{"formula": "BaLi2Mg", "sg": "Fm-3m", "xc": "r2SCAN meta-GGA", "density [g/cm³]": 2.27, "energy above competing phases [meV/atom]": 85, "cohesive energy [eV/atom]": 1.68, "states at Fermi level [per eV per atom]": 1.01}
{"formula": "Ba2MnZn2P2O2", "sg": "I4/mmm", "xc": "r2SCAN meta-GGA", "density [g/cm³]": 5.54, "energy above competing phases [meV/atom]": 92, "cohesive energy [eV/atom]": 4.07, "states at Fermi level [per eV per atom]": 0.06}
{"formula": "IrLa2MgO6", "sg": "P21/c", "xc": "r2SCAN meta-GGA", "density [g/cm³]": 7.88, "energy above competing phases [meV/atom]": -17, "cohesive energy [eV/atom]": 6.15}
{"formula": "Bi3Mg3Ni4", "sg": "P3m1", "xc": "r2SCAN meta-GGA", "density [g/cm³]": 8.55, "energy above competing phases [meV/atom]": 73, "cohesive energy [eV/atom]": 3.18, "states at Fermi level [per eV per atom]": 0.47}
{"formula": "CdO2Tl2", "sg": "P-3m1", "xc": "r²SCAN+rVV10", "density [g/cm³]": 10.00, "cohesive energy [eV/atom]": 3.27}
{"formula": "As2Si2Te", "sg": "Cc", "xc": "r2SCAN meta-GGA", "density [g/cm³]": 4.42, "energy above competing phases [meV/atom]": 82, "cohesive energy [eV/atom]": 3.50}
{"formula": "Fe3NZn", "sg": "R-3m", "xc": "r2SCAN meta-GGA", "density [g/cm³]": 7.38, "cohesive energy [eV/atom]": 4.11, "states at Fermi level [per eV per atom]": 0.589}
{"formula": "LiReO3", "sg": "R3c", "xc": "r2SCAN meta-GGA", "density [g/cm³]": 8.02, "cohesive energy [eV/atom]": 5.39}
{"formula": "GdMgNiSn", "sg": "F-43m", "xc": "GGA-PBE", "density [g/cm³]": 7.52, "energy above competing phases [meV/atom]": 225, "cohesive energy [eV/atom]": 3.57, "states at Fermi level [per eV per atom]": 0.55}
{"formula": "F4Na2Pd", "sg": "P21/c", "xc": "r2SCAN meta-GGA", "density [g/cm³]": 3.97, "energy above competing phases [meV/atom]": -31, "cohesive energy [eV/atom]": 3.73}
{"formula": "Bi2KNaO12Ti4", "sg": "Amm2", "xc": "r2SCAN meta-GGA", "density [g/cm³]": 5.59, "energy above competing phases [meV/atom]": 10, "cohesive energy [eV/atom]": 5.61}
{"formula": "Ge2Hf2SeTe", "sg": "P4/nmm", "xc": "r2SCAN meta-GGA", "density [g/cm³]": 9.15, "energy above competing phases [meV/atom]": 22, "cohesive energy [eV/atom]": 5.09, "states at Fermi level [per eV per atom]": 0.16}
{"formula": "Li2MnSe2", "sg": "R-3m", "xc": "r²SCAN+rVV10", "density [g/cm³]": 3.75, "energy above competing phases [meV/atom]": 58, "cohesive energy [eV/atom]": 3.59}
{"formula": "HfMgPt2Sb2", "sg": "I-42d", "xc": "optB86b-vdW", "density [g/cm³]": 10.86, "energy above competing phases [meV/atom]": -72, "states at Fermi level [per eV per atom]": 0.01}
{"formula": "Cl4Gd3LaO4", "sg": "Amm2", "xc": "r2SCAN meta-GGA", "density [g/cm³]": 6.26, "energy above competing phases [meV/atom]": 8, "cohesive energy [eV/atom]": 6.12}
{"formula": "Cl2HP", "sg": "P-1", "xc": "r²SCAN+D4", "density [g/cm³]": 1.93, "energy above competing phases [meV/atom]": 59}
{"formula": "B2H7K", "sg": "P212121", "xc": "r2SCAN meta-GGA", "density [g/cm³]": 1.06, "cohesive energy [eV/atom]": 3.24}
{"formula": "F3HfW", "sg": "Pmmm", "xc": "r2SCAN meta-GGA", "density [g/cm³]": 7.28, "energy above competing phases [meV/atom]": 1383, "cohesive energy [eV/atom]": 5.09, "states at Fermi level [per eV per atom]": 0.24}
{"formula": "O10Pm6", "sg": "C2/m", "xc": "r2SCAN meta-GGA", "density [g/cm³]": 7.13, "energy above competing phases [meV/atom]": 86}
{"formula": "FeLu2MnO6", "sg": "P21/c", "xc": "r²SCAN+U", "density [g/cm³]": 8.42, "energy above competing phases [meV/atom]": 21}
{"formula": "O2V", "sg": "Cm", "xc": "r²SCAN+U", "density [g/cm³]": 4.75, "expt.": "O2V (P21/c): density = 4.65 g/cm³ (specific gravity)"}
{"formula": "Ni6Mn3Se4S4", "sg": "R3m", "xc": "GGA-PBE", "density [g/cm³]": 5.92, "energy above competing phases [meV/atom]": 29, "cohesive energy [eV/atom]": 4.10, "states at Fermi level [per eV per atom]": 0.43}
{"formula": "CaH2O4Pt", "sg": "Fdd2", "case": "non-spin-polarized", "xc": "r²SCAN+rVV10", "density [g/cm³]": 6.49, "cohesive energy [eV/atom]": 4.55}
{"formula": "B2C4Ca", "sg": "Amm2", "xc": "r2SCAN meta-GGA", "density [g/cm³]": 2.30, "energy above competing phases [meV/atom]": -13, "cohesive energy [eV/atom]": 6.74}